Q: What does r2SCAN give for rhombohedral Mg9YSr2 (R-3m, no. 166)?
A: The number of 4d electrons per yttrium atom in filled states is 2.4 and the Y 4d-band center vs. EF (occupied states) is -1.03 eV.

Q: What does r2SCAN give for monoclinic SnGaPt6Ba2 (C2/m, no. 12)?
A: The rigidity modulus is 33.9 GPa, the Young's modulus (Y) is 91.1 GPa, the Poisson's ratio σ is 0.34, the mass per unit volume is 11.8 g/cm³, the B is 95.0 GPa and the Ranganathan–Ostoja-Starzewski anisotropy index is 0.20.

Task: estimate the r2SCAN+rVV10 result for monoclinic DyPmK2S4 (P2/m, no. 10).
Answer: cell volume per atom 26 Å^3/atom

Q: What does r2SCAN+rVV10 give for rhombohedral La8P3Se5 (R-3m, no. 166)?
A: The elastic tensor component C11 is 130 GPa, the elastic tensor component C12 is 39.9 GPa, the elastic tensor component C13 is 58.1 GPa, the elastic tensor component C33 is 110 GPa, the elastic tensor component C44 is 62.0 GPa and the elastic tensor component C14 is -25.4 GPa.

Q: What does r2SCAN give for tetragonal Al2CuNi9 (P4/mmm, no. 123)?
A: The ρλ along the worst axis is 15.9 ×10⁻¹⁶ Ω m² and the transport spin polarization Pt is 43 %.

Task: estimate the r2SCAN result for rhombohedral In3Y4 (R-3, no. 148).
Answer: mean Bader charge on yttrium atoms 1.33 e and mean Bader charge on indium atoms -1.77 e

In experiments on Mn3B7O13Cl (chambersite, orthorhombic, Pca21), the density is 3.49 g/cm³.
Q: What does r2SCAN+U give for cubic Mn3B7O13Cl (F-43c, no. 219)?
A: The mass per unit volume is 3.50 g/cm³.

Q: What does r2SCAN give for tetragonal NiCo2Zr5 (I4/mcm, no. 140)?
A: The largest sphere-integrated spin magnetic moment is 0.30 Bohr magnetons.

Q: What does r2SCAN give for tetragonal AlCu4La2Si3 (P-4m2, no. 115)?
A: The interband contribution to ε2 at 3 eV is 13 and the interband contribution to ε2 at 5 eV is 9.3.

Q: What does r2SCAN give for cubic InNi4Tm (F-43m, no. 216)?
A: The real permittivity ε′ at 633 nm is -6.8 and the imaginary part of the dielectric function at 633 nm is 12.

Task: estimate the r2SCAN result for orthorhombic Pt2LaCa (Amm2, no. 38).
Answer: DOS(EF) (with SOC) 0.52 per eV per atom and E_coh with spin-orbit coupling 5.15 eV/atom

Task: estimate the r2SCAN result for monoclinic Ru2CuBa3O9 (C2/m, no. 12).
Answer: cell volume per atom 13 Å^3/atom

Q: What does r2SCAN give for tetragonal SnGaY (I4_1md, no. 109)?
A: The mean Bader charge on yttrium atoms is 1.59 e, the mean Bader charge on gallium atoms is -0.69 e and the mean Bader charge on tin atoms is -0.90 e.

In the lab, Ge2ON2 (phase not stated) shows a refractive index of 1.8 (film, GeO2 layer nitrided by long ammonia anneal).
Q: What does r2SCAN shifted to the HSE06 gap give for orthorhombic Ge2ON2 (Cmc2_1, no. 36)?
A: The long-wavelength refractive index is 1.94, the electronic dielectric constant is 3.78, the real part of the complex refractive index at 589 nm is 1.98, the long-wavelength birefringence is 0.089, the Δn(589 nm) is 0.092 and the Abbe value is 37.

Q: What does r2SCAN+rVV10 give for orthorhombic Rb3CsSe2 (Pmc2_1, no. 26)?
A: The Vzz(Cs) is 6.12 ×10²¹ V/m², the EFG asymmetry parameter η at the Cs site is 0.30, the absolute value of eQV_zz/h at the cesium nucleus is 0.508 MHz and the highest Cs NQR frequency is 0.108 MHz.

Q: What does HSE06 give for orthorhombic CuGe2As3 (Imm2, no. 44)?
A: The calculated electronic band gap is 0.0 eV.